Calculated properties

Formula	System	Functional	Remark	Piezoelectrically stiffened longitudinal sound velocity along the c axis [km s⁻¹]
GaN (wurtzite), La content 8.33% of cation sites	(0001) layer biaxially strained by 0%, one Ga44La4N48 quasirandom cell, no configurational averaging	DFT (PBEsol)	not checked against measurements	7.24
wurtzite AlN with 8.33% Zn and 8.33% Hf on the cation sublattice	(0001) layer biaxially strained by +2%, one Al40Zn4Hf4N48 quasirandom cell, no configurational averaging	r2SCAN meta-GGA	not checked against measurements	8.61
wurtzite AlN with Mg and Hf substituting for 12.5% and 12.5% of all cations, respectively, and occupying entire [0001] cation columns	Al36Mg6Hf6N48 cell at its equilibrium lattice parameters	r2SCAN+rVV10	-	8.60
AlN (wurtzite), Lu content 16.7% of cation sites	(0001) layer biaxially strained by +2%, one Al40Lu8N48 quasirandom cell, no configurational averaging	DFT-LDA	not checked against measurements	7.78
wurtzite AlN with Gd on 33.3% of the cation sites	(0001) film at -3% biaxial strain, one quasi-random Al32Gd16N48 cell	DFT (PBEsol)	not checked against measurements	7.04
wurtzite Ga0.75Sc0.25N with charge-compensating vacancies on 4.17% of cation sites and 4.17% of N sites	relaxed lattice parameters and positions (zero stress), one Ga34Sc12N46 SQS, no configurational averaging	r2SCAN meta-GGA	not checked against measurements	6.97
wurtzite AlN with 25% Ca and 25% Zr on the cation sublattice	relaxed lattice parameters and positions (zero stress), one Al24Ca12Zr12N48 SQS, no configurational averaging	r2SCAN meta-GGA	-	7.19
wurtzite ZnO with 16.7% Li and 16.7% Al on the cation sublattice	relaxed lattice parameters and positions (zero stress), one Zn32Li8Al8O48 SQS, no configurational averaging	DFT-LDA	not checked against measurements	6.49
wurtzite AlN with 8.33% Ca and 8.33% Si on the cation sublattice	(0001) layer biaxially strained by -3%, one Al40Ca4Si4N48 quasirandom cell, no configurational averaging	DFT-LDA	not checked against measurements	10.94
wurtzite GaN with Sr on 4.17% of the cation sites and Hf on 4.17% of the cation sites	stress-free, one quasi-random Ga44Sr2Hf2N48 cell	r2SCAN meta-GGA	not checked against measurements	7.41
Ti-substituted wurtzite GaN (cation-site fraction 12.5%) with compensating cation vacancies (cation-site fraction 4.17%)	relaxed lattice parameters and positions (zero stress), one Ga40Ti6N48 SQS, no configurational averaging	DFT (PBEsol)	not checked against measurements	7.40
wurtzite AlN with Mg on 16.7% of the cation sites and Ta on 8.33% of the cation sites	(0001) film at +1% biaxial strain, one quasi-random Al36Mg8Ta4N48 cell	r2SCAN+rVV10	not checked against measurements	8.70